First-principles data

[r²SCAN+rVV10] MgNi2Cu3 (R-3m), (0001) surface, 12.5 Å film (remark: doubtful): density of states N(E) averaged over approximately E_F ± 0.2 eV = 0.712 states/eV per atom
[mBEEF] AlVTa₂Nb₂ (C2/m): calculated energy gap = 0.00 eV
[r²SCAN+SOC] (112̄0) GaPd₂La surface (P6₃/mmc), thickness t = 11.0 Å (remark: doubtful: it includes the strain energy of another functional's geometry): surface energy per unit area = 1.15 J/m^2
[r²SCAN] (0 1 0) MoTi surface (Pmmn), thickness t = 7.9 Å: average distance from each atom to its closest neighbor = 2.573 angstrom, geometric slab thickness excluding atomic radii = 6.217 angstrom, shortest interatomic distance = 2.409 angstrom
[r²SCAN+SOC] BiCuPd₆ (P4/mmm), neutral Pd-on-Bi antisite defect (Pd_Bi), 32 atoms/cell: density of states N(E) averaged over approximately E_F ± 0.4 eV = 0.934 states/eV per atom
[BLYP] (0 0 1) SnCdGe₂O₆ surface (C2/c), thickness t = 10.5 Å (remark: doubtful: it includes the strain energy of another functional's geometry): surface energy per unit area = 0.21 J/m^2
[WC] BaBr₂F₈ (I4̄), substitutional Cl impurity at the F site (Cl_F) (site 2 of 4), site fraction 1/32 (remark: doubtful: it includes the strain energy of another functional's geometry): energy of substitution = 1.73 eV
[PBEsol] AgCoHf₄ (P4/mmm): lattice parameter a = 3.155 angstrom, lattice constant c = 11.14 angstrom, calculated density = 13.19 g/cm3, average distance from each atom to its closest neighbor = 2.847 angstrom, shortest interatomic distance = 2.719 angstrom
[HSE06] (112̄0) NbTaC surface (P3m1), thickness t = 6.2 Å: calculated energy gap = 0.00 eV
[TM] (1 0 1) Al₄AuPd surface (P4/mmm), thickness t = 13.7 Å (remark: doubtful: it includes the strain energy of another functional's geometry): surface energy per unit area = 1.38 J/m^2
[r²SCAN] In₂AlPt₂ (Cm): mean atomic volume = 18.9 Å³ per atom
[PBEsol] Al₄PtIr₃ (P4/mmm), neutral Al vacancy (V_Al) (13-fold site), 32 atoms/cell: density of states N(E) averaged over approximately E_F ± 0.4 eV = 0.261 states/eV per atom
[PBEsol+D3] CuIn5Se8 (C2), neutral In vacancy (site 2 of 4), 28-atom cell (remark: doubtful): total spin magnetic moment of the cell = 0.499 μ_B, largest local magnetic moment (spin contribution) = 0.126 μ_B
[r²SCAN] (1 0 0) SnPd₂Ti surface (I4/mmm), thickness t = 4.3 Å: density of states N(E) averaged over approximately E_F ± 0.2 eV = 0.777 states/eV per atom
[SCAN] NiAs-type SnAu, substitutional Si impurity at the Sn site (Si_Sn), Si doping level: 12.5%: density of states N(E) averaged over approximately E_F ± 0.4 eV = 0.349 states/eV per atom
[PBEsol] Ca₄PAsBr₂ (P2/m), neutral He interstitial (Heᵢ), 32-site supercell, all Δμ = 0 relative to the elemental phases: formation energy E_f = 0.65 eV
[PBEsol] MnSrP (P4/nmm): density of states N(E) averaged over approximately E_F ± 0.4 eV = 0.690 states/eV per atom, spin polarisation in the vicinity of the Fermi level = -28.77 %, largest local magnetic moment (spin contribution) = 1.485 μ_B
[HSE06] RhPt3 (R-3m): density of states N(E) averaged over approximately E_F ± 0.2 eV = 1.344 states/eV per atom, average Fermi velocity = 4.408 10⁵ m/s
[r²SCAN] AlB2-type TiB₂, substitutional Ru impurity at the Ti site (Ru_Ti), site fraction 1/8: density of states N(E) averaged over approximately E_F ± 0.4 eV = 0.241 states/eV per atom
[PET-OMat-S (machine-learned potential)] In2Al3N5 (C2), (100) surface, 10.9 Å film: surface energy per unit area = 2.43 J/m^2
[r²SCAN+SOC] (0 0 1) CuAu₃ surface (Pmmn), thickness t = 9.8 Å (remark: doubtful): density of states N(E) averaged over approximately E_F ± 0.2 eV = 0.324 states/eV per atom
[PBEsol] AlZn₇Sr₂ (C222), substitutional Na impurity at the Sr site (Na_Sr), site fraction 1/6: energy of substitution = 1.45 eV
[r²SCAN+SOC] Sn₅Ge₃Si₄ (Pm), substitutional Ga impurity at the Si site (Ga_Si) (next to 2 Ge and 2 Si), site fraction 1/8: energy of substitution = -0.33 eV
[PBEsol] (1 1 0) Pt₄Mo surface (I4/mmm), thickness t = 5.8 Å: surface energy per unit area = 2.59 J/m^2
[PBEsol] ZnMgSr₂ (R3m): density of states N(E) averaged over approximately E_F ± 0.2 eV = 1.037 states/eV per atom, average Fermi velocity = 3.631 10⁵ m/s
[PBEsol] Pb4Ti2ZrSnO12 (Fmm2): ω_max(Γ) of the simulation cell = 807.5 1/cm
[r²SCAN+SOC] Ga₂CoHf₆ (P6̄2m), substitutional Mo impurity at the Hf site (Mo_Hf) (13-fold site), Mo doping level: 5.56%: density of states N(E) averaged over approximately E_F ± 0.4 eV = 0.860 states/eV per atom
[rVV10] Nb2WMoSe8 (P3m1), neutral Nb vacancy (site 2 of 2), 36-atom cell, from the pure elements: formation energy E_f = 4.08 eV
[GAM] HgAg₂GeTe₄ (I4̄), neutral Ag vacancy (V_Ag) (site 2 of 2), 32-site supercell, all Δμ = 0 relative to the elemental phases: formation energy E_f = 0.72 eV
[r²SCAN+D4+SOC] Be2CdZn2Se5 (R3m), neutral Se interstitial, 40-atom cell, from the pure elements (remark: doubtful: it includes the strain energy of another functional's geometry): formation energy E_f = 1.81 eV
[PBEsol] LaY3S6 (P21/m): mean atomic volume = 23.2 Å³ per atom
[PBEsol+D3(BJ)] AlLi₅S₄ (P2₁/m): calculated largest spacing between adjacent energy levels near the Fermi level = 3.547 eV, calculated ε(lowest unoccupied) − ε(highest occupied) = 3.547 eV